LiVN (No. 129) by r2SCAN → D_calc 4.11 g/cm3, ΔE vs. competing phases 307 meV atom⁻¹, atomisation energy per atom 4.36 eV per atom, D(EF) 0.32 per eV per atom
MnFeSi2 (No. 4) by r2SCAN → D_calc 6.11 g/cm3, ΔE vs. competing phases 37 meV atom⁻¹, atomisation energy per atom 4.60 eV per atom, D(EF) 0.50 per eV per atom
LiLaS2 (R-3m) by r2SCAN+rVV10 → D_calc 3.81 g/cm3, ΔE vs. competing phases 68 meV atom⁻¹, atomisation energy per atom 5.09 eV per atom
RbFe2Br2F5 (No. 139) by r2SCAN+rVV10 → D_calc 4.14 g/cm3, atomisation energy per atom 4.02 eV per atom
Ag6W4S11 (No. 11) by r2SCAN → D_calc 6.24 g/cm3, ΔE vs. competing phases 30 meV atom⁻¹, atomisation energy per atom 4.43 eV per atom
Sc2TiCrC4 (No. 71), NSP calculation by r2SCAN → D_calc 4.61 g/cm3, atomisation energy per atom 6.33 eV per atom, D(EF) 0.25 per eV per atom
Pr3Au3Bi4 (No. 220) by PBE → D_calc 11.00 g/cm3
Li3PaSe4 (P2/c) by r2SCAN+rVV10 → D_calc 5.41 g/cm3, ΔE vs. competing phases -53 meV atom⁻¹, atomisation energy per atom 4.32 eV per atom
cobalt arsenic sulfide (CoAsS) (No. 31) by r2SCAN → D_calc 6.25 g/cm3, ΔE vs. competing phases -65 meV atom⁻¹, atomisation energy per atom 4.00 eV per atom [experiment: CoAsS (Pca21): density 6.33 g/cm³]
RhPtGe (No. 189) by r2SCAN → D_calc 13.83 g/cm3, atomisation energy per atom 5.39 eV per atom, D(EF) 0.65 per eV per atom
Pt3Cd4Ga2 (No. 139) by r2SCAN → D_calc 10.75 g/cm3, ΔE vs. competing phases 51 meV atom⁻¹, atomisation energy per atom 3.43 eV per atom, D(EF) 0.38 per eV per atom
CsAl(CN2)2 (No. 140) by r2SCAN+rVV10 → D_calc 2.78 g/cm3, ΔE vs. competing phases -2 meV atom⁻¹, atomisation energy per atom 5.52 eV per atom